DFT results

crystal  symmetry  case  functional  remark  electron work function [eV]
LaZnAl  Pnma  (001) surface, 11.2 Å film  r2SCAN+SOC  -  2.83
Co4MnNi4  I4/mmm  (100) face, 14.8 Å film  HSE06 hybrid DFT  -  3.94
CCoFeGe2La2  Cm  (010) face, 4.0 Å film  r2SCAN meta-GGA  doubtful  3.32
CP2Sc4  Pbam  (010) face, 15.5 Å film  HSE06 hybrid DFT  -  2.70
Co3FePd2  P3m1  (11-20) face, 6.5 Å film  DFT (PBEsol)  -  4.63
CCuHf3  Cmcm  (110) face, 9.5 Å film  HSE06 hybrid DFT  -  3.18
Al2Hf3Nb  P-3m1  (11-20) face, 9.5 Å film  SCAN+rVV10  -  4.44
Zr3Rh2PdAl3  P-62m  (10-10) surface, 6.2 Å film  HSE06 hybrid DFT  -  3.61
Al2AuCu3  I4_1/amd  (001) face, 5.7 Å film  BLYP  doubtful  3.92
B4Nb2Sc  Immm  (100) face, 7.8 Å film  HISS  -  3.93
Mg3Rh2Zn4  C2/m  (001) face, 7.7 Å film  optB88-vdW  -  2.73
Hf2S3  C2/m  (010) surface, 10.6 Å film  HSE06 hybrid DFT  -  3.86
Ni2ScZr  Fm-3m  (110) face, 11.1 Å film  r2SCAN meta-GGA  -  3.59
Co2IrRh  I-4m2  (100) face, 5.4 Å film  r2SCAN meta-GGA  -  4.83
Au6CuIn2  P4_2/mnm  (001) face, 8.0 Å film  HSE06 hybrid DFT  -  4.47
Co2In4Sc5  Pbam  (100) face, 11.2 Å film  r2SCAN meta-GGA  -  3.60